{"compound": "rutile TiO2", "space_group": "P42/mnm", "system": "Ru on Ti's site, charge +1, spin 3/2, about D2h symmetry, nucleus: Ru with 6 O at 1.92 to 1.96 Å, part of the defect and with the most spin", "method": "PBEsol on HSE06 geometries", "remark": "transition-metal guests' couplings missed their lab check; the orbital term is left out, and may be large", "¹⁰¹Ru Fermi-contact hyperfine parameter [MHz]": 43.2, "axial component b of the ¹⁰¹Ru hyperfine tensor (A∥ = A_iso + 2b) [MHz]": 1.35}